DFT results

crystal, symmetry, functional, span between the two doping limits [eV]
trigonal LuCuS2, "P3m1, #156", "derived from HSE06, and from the study of doping limits (r²SCAN, against HSE06's band edges)", 1.09